DFT results

DFT (PBEsol) gives Ca3STe2 in #139 a bulk elastic modulus of 44 GPa.
DFT (PBEsol) gives Ca3Ag2Cu in Cmmm a bulk elastic modulus of 43 GPa.
DFT (PBEsol) gives Ca4H5F3 in #215 a bulk elastic modulus of 60 GPa.
rVV10 predicts that ordered InSe0.25S0.75 in #6 has a bulk elastic modulus of 30 GPa.
PET-MAD-S 1.6 (machine-learned potential) predicts that Sr2V2O7 in #12 has a bulk elastic modulus of 66 GPa.
optB86b-vdW gives Ir7Al in #225 a bulk elastic modulus of 333 GPa.
DFT (PBEsol) gives Mg3Cu2In in P4/mmm a bulk elastic modulus of 61 GPa.
DFT (PBEsol) predicts that ordered Cd0.6Hg0.4Se0.4Te0.6 in #160 has a bulk elastic modulus of 45 GPa.
DFT (PBEsol) gives ordered Ge0.2Si0.8C in #44 a bulk elastic modulus of 214 GPa.
DFT (PBEsol) predicts that SrScSb in #129 has a bulk elastic modulus of 43 GPa.
DFT (PBEsol) predicts that HfPb2GeO8 in #35 has a bulk elastic modulus of 176 GPa.
DFT (PBEsol) predicts that BeZn2STe2 in #186 has a bulk elastic modulus of 60 GPa.